Computed values

Formula & Symmetry & Case & Functional & Result \\
\hline
BaAgAuGeSe₄ & C2 & evaluated at temperature T = 300 K & r2SCAN+rVV10 & median group velocity of heat-carrying phonons along the direction of highest thermal conductivity 1.0 km s⁻¹; median lifetime of phonons carrying heat along the best-conducting direction 6.1 ps \\
SrAl₂GeO₆ & C2/c & evaluated at temperature T = 300 K & DFT-r2SCAN & median group velocity of heat-carrying phonons along the direction of highest thermal conductivity 2.5 km s⁻¹; median lifetime of phonons carrying heat along the best-conducting direction 4.0 ps \\
BaSc2S4 & Pnma & at 600 K & DFT-r2SCAN & v_median of heat carriers along the axis of smallest κ 2.4 km s⁻¹; median lifetime of the phonons responsible for heat conduction along the hardest heat-flow direction 9.2 ps \\
LaOI & P4/nmm & at 600 K & r2SCAN+rVV10 & median group velocity of heat-carrying phonons along the direction of highest thermal conductivity 1.8 km s⁻¹; median lifetime of phonons carrying heat along the best-conducting direction 6.9 ps \\
NiGeSe₃ & C2/m & evaluated at temperature T = 600 K & r2SCAN+rVV10 & v_median of heat carriers along the axis of smallest κ 0.87 km s⁻¹; median lifetime of the phonons responsible for heat conduction along the hardest heat-flow direction 12 ps \\
NaCrSe₂ & R3̄m & evaluated at temperature T = 600 K & DFT-r2SCAN & v_median of heat carriers along the axis of smallest κ 1.1 km s⁻¹; median lifetime of the phonons responsible for heat conduction along the hardest heat-flow direction 2.9 ps \\
aluminum monotelluride & C2/m & evaluated at temperature T = 300 K & r2SCAN+rVV10 & v_median of heat carriers along the axis of smallest κ 0.70 km s⁻¹; median lifetime of the phonons responsible for heat conduction along the hardest heat-flow direction 41 ps \\
LiUO₂(BO₃) & P2₁/c & evaluated at temperature T = 600 K & DFT-r2SCAN & v_median of heat carriers along the axis of smallest κ 1.7 km s⁻¹; median lifetime of the phonons responsible for heat conduction along the hardest heat-flow direction 9.7 ps \\
Sr2Cu3O4Br2 & I4/mmm & at 600 K & DFT-r2SCAN & median group velocity of heat-carrying phonons along the direction of highest thermal conductivity 2.0 km s⁻¹; median lifetime of phonons carrying heat along the best-conducting direction 1.9 ps \\
MgNi₄O₈ & R3̄m & evaluated at temperature T = 300 K & r2SCAN+U & v_median of heat carriers along the axis of smallest κ 2.4 km s⁻¹; median lifetime of the phonons responsible for heat conduction along the hardest heat-flow direction 28 ps \\
NaSrP₃O₉ & P1̄ & evaluated at temperature T = 300 K & DFT-r2SCAN & median group velocity of heat-carrying phonons along the direction of highest thermal conductivity 1.8 km s⁻¹; median lifetime of phonons carrying heat along the best-conducting direction 2.1 ps \\
TaOBr₂Cl & C2/m & evaluated at temperature T = 300 K & r2SCAN+rVV10 & v_median of heat carriers along the axis of smallest κ 1.3 km s⁻¹; median lifetime of the phonons responsible for heat conduction along the hardest heat-flow direction 21 ps \\
TeSeF & P1̄ & evaluated at temperature T = 300 K & r2SCAN+rVV10 & v_median of heat carriers along the axis of smallest κ 0.92 km s⁻¹; median lifetime of the phonons responsible for heat conduction along the hardest heat-flow direction 7.1 ps \\
sodium hexachlorohafnate & R3̄ & evaluated at temperature T = 300 K & r2SCAN+rVV10 & median group velocity of heat-carrying phonons along the direction of highest thermal conductivity 1.2 km s⁻¹; median lifetime of phonons carrying heat along the best-conducting direction 4.8 ps \\
Nb₂PdSe₂S₄ & C2/m & evaluated at temperature T = 300 K & r2SCAN+rVV10 & median group velocity of heat-carrying phonons along the direction of highest thermal conductivity 2.7 km s⁻¹; median lifetime of phonons carrying heat along the best-conducting direction 20 ps \\
Tm(OH)₂Cl & P2₁/m & evaluated at temperature T = 300 K & r2SCAN+rVV10 & v_median of heat carriers along the axis of smallest κ 1.7 km s⁻¹; median lifetime of the phonons responsible for heat conduction along the hardest heat-flow direction 20 ps \\
Mg₂AlO₂(BO₃) & Pbam & evaluated at temperature T = 300 K & DFT-r2SCAN & median group velocity of heat-carrying phonons along the direction of highest thermal conductivity 4.2 km s⁻¹; median lifetime of phonons carrying heat along the best-conducting direction 4.3 ps \\
Cu₂NiGeO₄ & P2/m & evaluated at temperature T = 300 K & r2SCAN+U & median group velocity of heat-carrying phonons along the direction of highest thermal conductivity 4.2 km s⁻¹; median lifetime of phonons carrying heat along the best-conducting direction 79 ps \\
MgMn₃O₇ & R3̄ & evaluated at temperature T = 300 K & r2SCAN+U & median group velocity of heat-carrying phonons along the direction of highest thermal conductivity 4.1 km s⁻¹; median lifetime of phonons carrying heat along the best-conducting direction 27 ps \\
BaCaZnP2 & Cmc21 & at 600 K & r2SCAN+rVV10 & v_median of heat carriers along the axis of smallest κ 1.8 km s⁻¹; median lifetime of the phonons responsible for heat conduction along the hardest heat-flow direction 12 ps \\
KZnCrF₆ & P3̄1c & evaluated at temperature T = 300 K & r2SCAN+U & median group velocity of heat-carrying phonons along the direction of highest thermal conductivity 1.7 km s⁻¹; median lifetime of phonons carrying heat along the best-conducting direction 4.1 ps \\
BaB2S4 & Cc & at 300 K & DFT-r2SCAN & median group velocity of heat-carrying phonons along the direction of highest thermal conductivity 2.0 km s⁻¹; median lifetime of phonons carrying heat along the best-conducting direction 3.3 ps \\
pseudo-hollandite RbCr₅Se₈ & - & evaluated at temperature T = 300 K & DFT-r2SCAN & v_median of heat carriers along the axis of smallest κ 1.3 km s⁻¹; median lifetime of the phonons responsible for heat conduction along the hardest heat-flow direction 16 ps \\
SrFe₃O(PO₄)₃ & P2₁/m & evaluated at temperature T = 300 K & r2SCAN+U & median group velocity of heat-carrying phonons along the direction of highest thermal conductivity 2.2 km s⁻¹; median lifetime of phonons carrying heat along the best-conducting direction 5.9 ps \\